Calculated properties

compound	symmetry	functional	cell volume per atom [A^3/atom]
trigonal Li-Y-Bi compound Li2YBi2	No. 164	r²SCAN+rVV10	26.7
Cs2AgGeBr2Cl4	I4/mmm	r²SCAN+rVV10	28.5